DFT results

monoclinic Cs2KCo3Se6 (space group C2/m) by r²SCAN → highest Γ-point phonon frequency of the simulation cell 269.2 cm-1, energy of mixing ΔE_mix (reference states: KCoSe2 and CsCoSe2, both in space group R-3m) 10.64 meV atom⁻¹